Calculated properties

a study of an altermagnet's splitting in HSE06 (with r2SCAN+U's k-mesh correction) run on TiCrSiO5 [No. 15] (remark: from a coarse k-mesh) finished: mean altermagnetic splitting in HSE06 = 0.200 eV
a study of an altermagnet's splitting in HSE06 (with r2SCAN+rVV10's k-mesh correction) run on Na3WCl6 [P21/c] finished: mean altermagnetic splitting in HSE06 = 0.003 eV
a test of r2SCAN+rVV10's magnetic order (no splitting calculated) run on Cs2CuBr4 [Pnma] finished: mean altermagnetic splitting in HSE06 = 0.000 eV
a test of r2SCAN+rVV10's magnetic order (no splitting calculated) run on Mn3Rb2Se4 [No. 72] finished: mean altermagnetic splitting in HSE06 = 0.000 eV
a test of r2SCAN+rVV10's magnetic order (no splitting calculated) run on MnTl2SnPo4 [I-42m] finished: mean altermagnetic splitting in HSE06 = 0.000 eV
a study of an altermagnet's splitting in HSE06 (with r2SCAN's k-mesh correction) run on MnFe2AlO8H4 [No. 4] (remark: from a coarse k-mesh) finished: mean altermagnetic splitting in HSE06 = 0.079 eV
a study of an altermagnet's splitting in HSE06 (with r2SCAN's k-mesh correction) run on Cu3Ba4TlO8 [No. 139] (remark: from a coarse k-mesh) finished: mean altermagnetic splitting in HSE06 = 0.092 eV
a test of r2SCAN's magnetic order (no splitting calculated) run on Mn2OSe [No. 33] finished: mean altermagnetic splitting in HSE06 = 0.000 eV